Simulation summary

Q: What does HSE06 hybrid DFT give for an O vacancy next to 2 substitutional N on 2 neighboring O sites, near the interface of amorphous HfO2 on amorphous InGaZn4O7 (0.6 Å deep in a-InGaZn4O7, measured from interface 1) (remark: one site in one model; one charge is only metastable; the glass itself may hold the carrier; the defect moves or rebonds away from this site; a nearby site is lower; a lower state of another sort isn't counted; includes a wider rearrangement of the stack; an unsure charge correction; this method missed its lab check)?
A: The thermodynamic charge-state transition energy (+6/+5) measured from the valence band top of amorphous InGaZn4O7 is 3.46 eV.